First-principles data

Compound  Space group  System  experimental value  Functional  Result
AlMoN$_2$  P-3m1, no. 164  -  -  PBEsol  lattice constant a 2.823 Å; lattice constant c 5.271 Å; density 6.889 g/cm³; mean distance to the nearest neighbour 2.054 Å; shortest distance from Mo to its first shell of neighbours 2.190 Å; longest distance from Mo to its first shell of neighbours 2.190 Å
PbCdS$_2$  P3m1, no. 156  -  -  r²SCAN  lattice constant a 4.197 Å; lattice constant c 7.853 Å; density 5.319 g/cm³; mean distance to the nearest neighbour 2.617 Å
vanadium disulfide (VS$_2$)  -  free-standing 2D crystal  -  PBEsol  lattice constant a 3.126 Å; mean distance to the nearest neighbour 2.331 Å; height between the outermost atoms 2.950 Å; shortest distance from V to its first shell of neighbours 2.331 Å; longest distance from V to its first shell of neighbours 2.331 Å
InSc$_3$O$_6$  Cm, no. 8  -  -  PBE  lattice constant a 12.00 Å; lattice constant b 3.207 Å; lattice constant c 6.842 Å; density 4.550 g/cm³; mean distance to the nearest neighbour 2.055 Å; β of the conventional cell 106.5 °
ordered In$_{0.5}$GaAl$_{0.5}$O$_3$  R3, no. 146  -  -  PBEsol  lattice constant a 5.069 Å; lattice constant c 13.59 Å; density 6.215 g/cm³; mean distance to the nearest neighbour 1.932 Å
Hf$_2$TiVN$_4$  P2/m, no. 10  -  -  PBE  lattice constant a 5.307 Å; lattice constant b 3.128 Å; lattice constant c 5.411 Å; density 10.07 g/cm³; mean distance to the nearest neighbour 2.181 Å; β of the conventional cell 110.0 °
TiTaSiGe  Pmmm  +2% biaxial strain in the (001) plane  -  r²SCAN  lattice constant a 3.671 Å; lattice constant b 4.740 Å; lattice constant c 7.383 Å; density 8.518 g/cm³; mean distance to the nearest neighbour 2.589 Å; shortest distance from Ta to its first shell of neighbours 2.630 Å
LaSbSc$_2$O$_6$  R32, no. 155  -  -  r²SCAN  lattice constant a 5.726 Å; lattice constant c 13.87 Å; density 5.650 g/cm³; mean distance to the nearest neighbour 2.131 Å; shortest distance from Sc to its first shell of neighbours 2.075 Å; longest distance from Sc to its first shell of neighbours 2.128 Å
ordered GeS$_{0.375}$Se$_{0.625}$  P2/m, no. 10  -  -  PBEsol  lattice constant a 6.711 Å; lattice constant b 3.869 Å; lattice constant c 12.85 Å; density 5.419 g/cm³; mean distance to the nearest neighbour 2.727 Å; β of the conventional cell 100.1 °
La$_3$Ti$_2$AlO$_9$  P4/mmm, no. 123  -  -  r²SCAN  lattice constant a 3.888 Å; lattice constant c 11.67 Å; density 6.434 g/cm³; mean distance to the nearest neighbour 2.080 Å; shortest distance from O to its first shell of neighbours 1.845 Å; longest distance from O to its first shell of neighbours 2.027 Å
ordered LiTa$_{0.5}$Nb$_{0.5}$O$_3$  R3, no. 146  (0001) plane strained biaxially by +1.2%  -  PBE  lattice constant a 5.249 Å; lattice constant c 13.85 Å; density 5.783 g/cm³; mean distance to the nearest neighbour 1.947 Å; shortest distance from O to its first shell of neighbours 1.902 Å; longest distance from O to its first shell of neighbours 2.313 Å
In4GaSb3P2  Imm2  -  -  PBEsol  lattice constant a 4.371 Å; lattice constant b 21.74 Å; lattice constant c 6.147 Å; density 5.436 g/cm³; mean distance to the nearest neighbour 2.563 Å
titanium monosilicide (TiSi)  Cmmm, no. 65  -  TiSi (FeB type, Pnma): density 4.34 g/cm³  PBEsol  lattice constant a 3.608 Å; lattice constant b 4.132 Å; lattice constant c 3.789 Å; density 4.466 g/cm³; mean distance to the nearest neighbour 2.616 Å
Mg$_2$Pb$_3$Se$_5$  I4/mmm, no. 139  -  -  PBE  lattice constant a 4.277 Å; lattice constant c 29.42 Å; density 6.573 g/cm³; mean distance to the nearest neighbour 2.797 Å; shortest distance from Mg to its first shell of neighbours 2.638 Å; longest distance from Mg to its first shell of neighbours 3.026 Å
YAl$_4$N$_5$  R-3m, no. 166  -  -  PBE  lattice constant a 3.012 Å; lattice constant c 36.90 Å; density 4.587 g/cm³; mean distance to the nearest neighbour 2.105 Å; shortest distance from Y to its first shell of neighbours 2.311 Å; longest distance from Y to its first shell of neighbours 2.311 Å
AuAlCr$_4$S$_8$  F-43m, no. 216  ferromagnetic order  -  PBE  lattice constant a 10.09 Å; density 4.454 g/cm³; mean distance to the nearest neighbour 2.347 Å